First-principles data

| Crystal | Space group | Theory | Remark | Result |
|---|---|---|---|---|
| Sn3Si15Ge17Sb | R3m | PBEsol | doubtful | maximum spin magnetic moment on a single atom 0.013 μ_B |
| ordered Sc0.5In0.5N | #12 | PBEsol | - | formation enthalpy -0.90 eV atom⁻¹ |